DFT results

We ran DFT-HSE06 on As substituting for P (site 1 of 2) in In2Al2NP3 (space group Pmm2) (1 in 12) (remark: doubtful: it includes the strain energy of another functional's geometry) and found that its energy of substitution is 0.25 eV.
We ran DFT-PBEsol on Fe substituting for Co (8-fold site) in Co3Cu2Al8 (space group Cmmm) (1 in 6) and found that its energy of substitution is 0.78 eV.
When a Sb substitutional on N (site 6 of 8) in YScN₂ (space group Pmm2) (1 in every 16 substituted) is calculated with DFT-PBEsol (remark: doubtful: it includes the strain energy of another functional's geometry), the energy of substitution is 8.04 eV.
We ran DFT-PBEsol on a S substitutional on O (site 7 of 8) in AgNb₃O₈ (space group Cm) (1 in every 24 substituted) and found that its energy of substitution is 3.68 eV.
We ran TM on a Fe substitutional on Si in C40 CrSi₂ (1 in every 18 substituted) (remark: doubtful: it includes the strain energy of another functional's geometry) and found that its energy of substitution is 1.53 eV.
We ran OFR2 on a W substitutional on Bi in Ag₂SnBiTe₄ (space group P2/m) (1 in every 4 substituted) (remark: doubtful: it includes the strain energy of another functional's geometry) and found that its energy of substitution is 2.14 eV.
We ran DFT-PBEsol on a Si substitutional on C in HfZr₂CN₂ (space group I4/mmm) (1 in every 5 substituted) and found that its energy of substitution is 3.53 eV.
When a Mo substitutional on Ta in TaCoSi (space group F4̄3m) (1 in every 8 substituted) is calculated with PET-OMat-S (machine-learned potential), the energy of substitution is 0.98 eV.
We ran DFT-PBEsol on a N substitutional on O (5-fold site) in Sr₂ZnTeO₆ (space group C2/m) (1 in every 24 substituted) and found that its energy of substitution is 5.05 eV.
When an Au substitutional on Ag (next to 4 Ag and 8 Pd) in Pd₄Ag₃Cu (space group C2/m) (1 in every 12 substituted) is calculated with r2SCAN+SOC (remark: doubtful: it includes the strain energy of another functional's geometry), the energy of substitution is -0.17 eV.
When a Sc substitutional on La in pyrochlore La₂Zr₂O₇ (1 in every 8 substituted) is calculated with MACE-MPA-0 (machine-learned potential), the energy of substitution is 0.86 eV.
We ran r2SCAN+D3(BJ)-ATM on a Li substitutional on Pd in Ba₈Pd₃Cu (space group R3̄m) (1 in every 6 substituted) (remark: doubtful: it includes the strain energy of another functional's geometry) and found that its energy of substitution is 2.03 eV.
When a Bi substitutional on Cu in Cu₂ZnSnS₄ (space group I4̄2m) (1 in every 10 substituted) is calculated with r2SCAN+D3(BJ)+SOC (remark: doubtful: it includes the strain energy of another functional's geometry), the energy of substitution is 3.40 eV.
When Ga substituting for Cd (site 2 of 2) in Cd3ZnS4 (space group P-4m2) (1 in 12) is calculated with DFT-PBEsol, the energy of substitution is 0.70 eV.
We ran optB86b-vdW on Pb substituting for Al (site 2 of 3) in La2Au3AgAl4 (space group C222) (1 in 12) (remark: doubtful: it includes the strain energy of another functional's geometry) and found that its energy of substitution is 1.14 eV.
We ran optB86b-vdW on an Au substitutional on Mg in Mg₂Pb₅Se₇ (space group P1̄) (1 in every 4 substituted) (remark: doubtful: it includes the strain energy of another functional's geometry) and found that its energy of substitution is 3.17 eV.